{"formula": "Sn2Pt2SSe7", "sg": "Cm, monoclinic", "xc": "rVV10", "volume per atom [Å3/atom]": 24}
{"formula": "TaMnRh6", "sg": "P4/mmm, tetragonal", "xc": "MACE-MPA-0 (machine-learned potential)", "volume per atom [Å3/atom]": 15}
{"formula": "Sc4MoWO12", "sg": "Amm2, orthorhombic", "xc": "HSE06 hybrid DFT", "volume per atom [Å3/atom]": 12}
{"formula": "Ca2Co2GeN", "sg": "Immm", "xc": "r2SCAN meta-GGA", "volume per atom [Å3/atom]": 17}